DFT results

DFT-r2SCAN predicts that yttrium niobium oxide (Y3NbO7) (space group Cmcm) (remark: doubtful) has an electron effective mass m* of 1.92 m0.
DFT-r2SCAN gives Mg2BeCd2HgSe6 (space group Pm) an electron effective mass m* of 0.15 m0.
r²SCAN+rVV10 gives C16H12N2O8PtS4 (space group P-1) (at 4 GPa) an electron effective mass m* of 1.05 m0.
DFT-PBEsol gives MgCd2HgS4 (space group I-42m) (-0.8% uniaxial strain along [100]) an electron effective mass m* of 0.14 m0.
GLLB-SC predicts that SeS (space group P1) (+3% biaxial strain in the (001) plane, other dimensions held) (remark: doubtful) has an electron effective mass m* of 1.53 m0.
revTPSS gives RbNiO6I (space group P312) (at 3 GPa) an electron effective mass m* of 2.88 m0.
vdW-DF-C09 predicts that SbAlI6 (space group C2/m) has an electron effective mass m* of 0.89 m0.
DFT-r2SCAN gives CdMgSeTe (space group Pmn21) (on the lattice of HgMgSeTe) an electron effective mass m* of 0.16 m0.